Experiment gives ZnCu (Pm-3m) a density of 8.32 g/cm³ (zhanghengite, calculated from X-ray cell) and a = 2.951 Å (CsCl type (B2)). At the DFT-PBEsol level, beta-brass (ZnCu) shows a theoretical density of 8.648 g/cm3, a mean nearest-neighbor separation of 2.524 Å, a unit-cell parameter a of 2.914 Å and a mean distance d_avg of the 8 nearest atoms from the Cu site of 2.524 Å.